Computed values

r2SCAN+rVV10 gives the reaction AlHMe2 → AlMe2* + H* (AlHMe2 = hydridodimethylaluminium) at a full inhibitor layer of butanethiol (bound by BuSH → C4H9S* + ½ H2; 6.1 per nm²), less one molecule per cell, on pristine Cu(111) (1.48 nm² supercell) (remark: not checked against measurements) a transition-state energy relative to the separated reactants of -1.34 eV, a transition-state energy relative to the adsorbed state of 0.28 eV and a reaction energy from the separated reactants to the adsorbed products of -1.68 eV.
RPBE//r2SCAN+rVV10 gives an inhibitor layer of phenol (bound by phenol → C6H5O* + ½ H2) on bare TiN(100) slab (1.78 nm² supercell) (remark: r2SCAN+rVV10 missed its lab check on layers' densities and losses; its electronic state is in doubt) an areal density at saturation (limit: no sites left, or further molecules bound more than 1.3 eV less strongly than the first) of 5.0 molecules per nm².
transition-state theory on optB88-vdW//r2SCAN+rVV10 gives the reaction C2H3O2* + H2 → AcOH + H* at a full inhibitor layer of acetic acid (bound by AcOH → C2H3O2* + H*; 3.2 per nm²) on bare C54 TiSi2(001) surface (in-plane cell area 1.57 nm², pressure of the gas 10 Pa) (remark: r2SCAN+rVV10 missed its lab check on layers' densities and losses; other bonds change too; the slab has a lower form) an Arrhenius activation energy for product desorption into the gas phase at 250 °C of 0.84 eV and a lg(k_des/s⁻¹) for gaseous product desorption, T = 250 °C of 9.7.
transition-state theory on rev-vdW-DF2//r2SCAN+rVV10 gives the reaction C8H11O2Si* + H2 → C8H12O2Si + H* at a full inhibitor layer of trimethoxy(phenyl)silane (bound by SiPh(OMe)3 + H* → SiC8H11O2* + CH4O; 1.8 per nm²) on amorphous Al2O3 with 7.2 OH per nm² (1.11 nm² cell, gas at 10 Pa) (remark: r2SCAN+rVV10 missed its lab check on layers' densities and losses; a higher saddle may lie on the way; one patch of a glass that a learned potential made; the slab has a lower form) a log10 of the net turnover frequency in s⁻¹ at 150 °C, neglecting competing reactions of -21.2, a log10 of the net turnover frequency in s⁻¹ at 250 °C, neglecting competing reactions of -16.8, a log10 of the net turnover frequency in s⁻¹ at 350 °C, neglecting competing reactions of -13.8 and a log10 of the net turnover frequency in s⁻¹ at 450 °C, neglecting competing reactions of -11.6.
r2SCAN+rVV10 predicts that H2 adsorbed on a full inhibitor layer of aniline (bound by aniline → C6H6N* + H*; 1.4 per nm²) on dehydrated amorphous SiO2 with 1.4 free OH groups per nm² and strained, exposed Si atoms (1.45 nm² supercell) (remark: this method missed its lab check on layers' densities and losses; one patch of a glass that a learned potential made; the slab has a lower form) has an E_ads of the molecule (negative = bound) of -0.07 eV.
transition-state theory on rev-vdW-DF2//r2SCAN+rVV10 predicts that (benzene)(1,3-cyclohexadiene)ruthenium adsorbed on hydroxylated m-ZrO2(-111) with 4.5 bridging OH/nm² (1.33 nm² supercell) (remark: not checked against measurements) has an Arrhenius parameter Ea of molecular desorption at 250 °C of 0.66 eV, a log10 of the molecular desorption rate constant in s⁻¹ at 150 °C of 10.2, a log10 of the molecular desorption rate constant in s⁻¹ at 250 °C of 11.8 and a log10 of the molecular desorption rate constant in s⁻¹ at 350 °C of 12.8.
transition-state theory on r2SCAN+rVV10 gives the reaction O-[C3H9Si]* + Ru(EtCp)2 → O-Ru(EtCp)* + [C3H9Si]EtCp (Ru(EtCp)2 = bis(ethylcyclopentadienyl)ruthenium) at a full inhibitor layer of (dimethylamino)trimethylsilane (bound by SiMe3(NMe2) + H* → SiC3H9* + C2H7N; 2.3 per nm²), less one molecule per cell, on hydroxylated rutile SnO2(110), with 4.7 terminal OH and 4.7 bridging OH per nm² (1.29 nm² cell, gas at 10 Pa) (remark: not checked against measurements; a higher saddle may lie on the way; a product has no bond to the surface, and might desorb; from a constrained structure, not a true saddle; may be too low, as electrons probably enter the slab's coarsely sampled conduction band; other bonds change too; sensitive to the slab's thickness; the true top may be higher; with estimated vibrations) a log10 of the net turnover frequency in s⁻¹ at 150 °C, neglecting competing reactions of -51.4, a log10 of the net turnover frequency in s⁻¹ at 250 °C, neglecting competing reactions of -40.9 and a log10 of the net turnover frequency in s⁻¹ at 350 °C, neglecting competing reactions of -33.8.
rev-vdW-DF2//r2SCAN+rVV10 predicts that the reaction [C3H4F3S]* + MoO2Cl2 → Cl* + [C3H4F3S]MoO2Cl* at a full inhibitor layer of CF3C2H4SH (bound by CF3C2H4SH → C3H4SF3* + ½ H2; 5.9 per nm²), less one molecule per cell, on pristine Mo(110) (1.54 nm² supercell) (remark: not checked against measurements; from a constrained structure, not a true saddle; the reference layer relaxed to a lower form; the top may be a constrained point on the way into the layer) has a transition-state energy relative to the separated reactants of 0.92 eV.